We ran r2SCAN+rVV10 on a bilayer of WSiGeN4 (N-Ge-N-W-N-Si-N from the bottom) on WSiGeN4 (N-Si-N-W-N-Ge-N from the bottom) with its upper layer shifted 5/6 of the cell's long diagonal from AbBcBbA AcCbCcA stacking (sites lettered from the bottom, anions in capitals, AbBcBbA BaAcAaB is at 1/3) (remark: not checked against measurements) and found that its ΔE vs. AbBcBbA BaAcAaB stacking is 66.40 meV per unit cell and its vertical distance between the nearest atomic planes of adjacent layers is 3.167 Å.
When a bilayer of WSiGeN4 (N-Ge-N-W-N-Si-N from the bottom) on MoSi2N4 midway between AbBcBbA BaAcAaB and AbBcBbA CbBaBbC stacking (sites lettered from the bottom, anions in capitals, strained to a common lattice) is calculated with optB86b-vdW (remark: not checked against measurements), the ΔE vs. AbBcBbA BaAcAaB stacking is 30.30 meV per unit cell, the vertical distance between the nearest atomic planes of adjacent layers is 3.026 Å and the electrostatic potential difference (vacuum above minus vacuum below) is 552.1 mV.